Computed values

Crystal  Symmetry  Case  Functional  Remark  Result
MgZr2Rh  P4mm  neutral Rh vacancy, 32-atom cell, from the pure elements  r²SCAN  -  defect formation enthalpy ΔH_f 2.22 eV
Rb2GeF6  P63mc  neutral Rb interstitial, 36-atom cell  r²SCAN  doubtful  total magnetic moment per cell 0.440 Bohr magnetons; maximum atom-resolved spin moment 0.159 Bohr magnetons
Ge₃Si₂C₃  No. 42  neutral vacancy on the Si sublattice, 64-atom cell, from the pure elements  HSE06  -  defect formation enthalpy ΔH_f 3.02 eV
BeCdHgS₃ (beryllium cadmium mercury sulfide)  No. 156  -  vdW-DF3-opt1  -  m_e* 0.12 m0
ordered PtSSe₀.₈Te₀.₂  No. 156  neutral vacancy on the Pt sublattice (site 5 of 5), 45-atom cell, from the pure elements  TM  doubtful: it includes the strain energy of another functional's geometry  defect formation enthalpy ΔH_f 3.01 eV
Al₆AsP₅  No. 146  -  PET-MAD-S 1.6+D3(BJ) (machine-learned potential)  -  formation energy from the elements -0.69 eV per atom
Al₄CO₄  No. 36  Br atom occupying a C lattice site, 1 in 6  r2SCAN+D4  -  computed maximum gap around the Fermi energy 1.957 eV; computed occupied-unoccupied gap 1.462 eV
SrZn₃ intermetallic  No. 59  -  PET-OMAD-S (machine-learned potential)  -  formation energy from the elements -0.19 eV per atom
inverse Heusler Fe₂CoSi(110)  No. 216  7.8 Å film  r²SCAN  -  mean nearest-neighbour distance 2.384 Å; extent of the slab's atomic coordinates along the surface normal 6.191 Å; closest atom–atom distance 2.370 Å
Nb₂IrAl₃ intermetallic  No. 194  (101̄0)-oriented surface, 8.9 Å film  r²SCAN  -  work function 3.94 eV
Ni₃Au intermetallic  No. 139  Li atom occupying a Ni lattice site (site 1 of 2), 16.7% Li  PBEsol  -  unit cell dimension a 3.597 Å; cell parameter along the c axis 7.470 Å; mean distance between the dopant and its 12 nearest neighbours 2.585 Å; ΔV/V (per-atom volumes) 0.129 %
AuAlS₂ (gold aluminum sulfide)  No. 84  (101)-oriented surface, 8.3 Å film  HSE06  -  ionization energy 6.96 eV
InCrBF₆  No. 1  -  PBEsol  -  net spin moment 0.44 μB per atom
Sc₂ZrN₃ (scandium zirconium nitride)  No. 164  -  r²SCAN  -  average DOS within approximately ±0.4 eV of the Fermi level 0.171 states/eV per atom
NbCoGe (niobium cobalt germanide)  No. 216  (110)-oriented surface, 18.0 Å film  HSE06  -  EA 4.03 eV
HoAu2In  Fm-3m  (110) surface, 9.8 Å film  PBEsol  -  computed band-gap energy 0.00 eV
TiTaWAl intermetallic  No. 99  (110)-oriented surface, 4.6 Å film  optB88-vdW  -  work function 4.99 eV
NbMoSn2S8  Pmm2  neutral Mo-on-Sn antisite (site 1 of 2), 24-atom cell, from the pure elements  MS0  doubtful: it includes the strain energy of another functional's geometry  defect formation enthalpy ΔH_f -1.55 eV
Ba₂CaB₂S₆(100)  No. 12  14.9 Å film  r²SCAN  -  EA 2.03 eV
SrIrNiSb₂ (strontium iridium nickel antimonide)  No. 129  -  r²SCAN  -  average volume per atom 21.7 Å^3/atom
ordered AlAs₀.₂₅Sb₀.₇₅  No. 121  Zn atom occupying an Al lattice site (site 1 of 2), 1 in 16  r²SCAN  -  computed maximum gap around the Fermi energy 1.231 eV; computed occupied-unoccupied gap 0.000 eV
SrMgPtGa₂ intermetallic  No. 44  (100)-oriented surface, 4.4 Å film  TM  doubtful  average DOS within approximately ±0.2 eV of the Fermi level 0.594 states/eV per atom
La8As3P3N  R-3m  neutral La vacancy (5-fold site), 30-atom cell, from the pure elements  PET-MAD-S 1.6 (machine-learned potential)  -  defect formation enthalpy ΔH_f 3.30 eV
Cs5HF4  I4/m  (110) surface, 20.1 Å film  HSE06  -  surface energy σ 0.18 J/m²